NiGaSn in I4mm, tetragonal / PBEsol / density ρ 8.030 g cm⁻³ / ⟨dNN⟩ 2.583 angstrom / lattice parameter a 2.971 angstrom / unit-cell edge length c 11.58 angstrom / average distance from the Ni site to its 12 nearest neighbors 2.745 angstrom